Simulation summary

(Zn, Ta) co-doped rutile TiO2 with 1 Zn and 2 Ta on Ti sites in 8 formula units, lowest arrangement found, stress-free, space group Imm2, the ideal rutile cell's axes a ≤ b
functional: PBEsol
remark: the same calculation in PBEsol on the r2SCAN+rVV10 structure missed its lab check
ε_∞,aa: 6.59
high-frequency dielectric constant along b: 6.59
electronic (ion-clamped) permittivity along c: 7.37

TiO2 in its rutile form, (001) film strained 25% of the way to the lattice of IrO2, space group P42/mnm, the ideal rutile cell's axes a ≤ b
functional: PBEsol
remark: the same calculation in PBEsol on the r2SCAN+rVV10 structure missed its lab check
ε_∞,aa: 7.42
high-frequency dielectric constant along b: 7.42
electronic (ion-clamped) permittivity along c: 8.81

TiO2:Be,F (rutile, 1 Be_Ti + 2 F_O in 8 f.u.), lowest arrangement found, stress-free, space group Cm, the ideal rutile cell's axes a ≤ b
functional: LDA
remark: the same calculation in PBEsol on the r2SCAN+rVV10 structure missed its lab check
ε_∞,aa: 6.09
high-frequency dielectric constant along b: 6.00
electronic (ion-clamped) permittivity along c: 7.30

rutile TiO2 with 1 Zr for Ti in 8 formula units, (101) film clamped to the lattice of MoO2, space group P1, the ideal rutile cell's axes
functional: PBEsol on r²SCAN+rVV10 geometries
remark: this method missed its lab check; for one orientation of the dopants
ε_∞,aa: 6.18
high-frequency dielectric constant along b: 6.45
electronic (ion-clamped) permittivity along c: 7.96